Calculated properties

crystal  space group  case  theory  work function Φ [eV]
In₂CoFeLa₆(001) surface  I4mm, #107  outermost layer La₂In₂, subsurface La₄Co  r²SCAN  2.9
ReCaBa₂O₆(111) surface  P1̄, #2  outermost layer Ca, subsurface Ba  r²SCAN  2.5
CuDySb₂(001) surface  P4/nmm, #129  outermost layer a half layer of Sb, subsurface Dy  r²SCAN  4.8
Pt₅Ba(0001) surface  P6/mmm, #191  outermost layer BaPt₂, subsurface 3 Pt  r²SCAN  3.6
Sc₄BBi₂(101) surface  I4/mmm, #139  outermost layer a half layer of Bi, subsurface Sc  r²SCAN  3.5
AlZnBa₆(101) surface  I4/mmm, #139  outermost layer a half layer of Zn, subsurface Ba  r²SCAN  2.2
InPt₄Sm(111) surface  F4̄3m, #216  outermost layer 3 Pt, subsurface Sm  r²SCAN  5.2
In₃Ir(011) surface  Pnma, #62  outermost layer In, subsurface In and Ir  r²SCAN  4.2
Fe2Co2Ge  R-3m  (10-11) surface, ending in Fe over Co  r²SCAN  3.8
hexagonal Mn₃Ge(101̄1) surface  -  outermost layer 2 Mn, subsurface MnGe  r²SCAN  3.9
YCoC2  Amm2  (100) surface, ending in half a plane of Y over CoC2  r²SCAN  2.3
Bi₂Sc₂Ba₂S(103) surface  I4/mmm, #139  outermost layer a half layer of ScS, subsurface Bi  r2SCAN+rVV10  3.2
TiLa₃Sb₅(0001) surface  P6₃/mcm, #193  outermost layer a half layer of TiSb₂, subsurface La₃Sb₃  r2SCAN+rVV10  3.7
Ga₈Rh₃Y₃(011) surface  Immm, #71  outermost layer a half layer of Ga, subsurface Ga and Y  r²SCAN  4.3
Ba2GaGeN  P21/m  (100) surface, ending in BaN over Ba  r2SCAN+rVV10  1.7
AgCuHgSnTe4  I-4  (001) surface, ending in half a plane of Te over HgSn  r2SCAN+rVV10  4.7
HoCo2In  Pmma  (100) surface, ending in half a plane of Co over HoCoIn  r²SCAN  3.9
Co₃Y₂Si₅(110) surface  Ibam, #72  outermost layer a half layer of Y, subsurface 2 Si  r²SCAN  4.0
PbIn₄Sr₃(010) surface  Cmcm, #63  outermost layer 2 Sr, subsurface 2 In  r²SCAN  2.9
FeV₂Ge(100) surface  Ama2, #40  outermost layer V, subsurface VFeGe  r²SCAN  3.4
YFeNi4  Cmmm  (001) surface, ending in FeNi2 over YNi2  r²SCAN  4.5
pyrite CuTe₂(110) surface  -  outermost layer a half layer of Te, subsurface CuTe, Te and CuTe  r²SCAN  5.0
MnPt8  I4/mmm  (100) surface, ending in 3 Pt over 3 Pt  r²SCAN  5.4
K2NiF4-type Ba2RuO4  I4/mmm  (101) surface, ending in half a plane of O over Ba  r²SCAN  2.1